First-principles data

[PBE] MgHgF4 (Cmmm): low-frequency dielectric constant = 8.5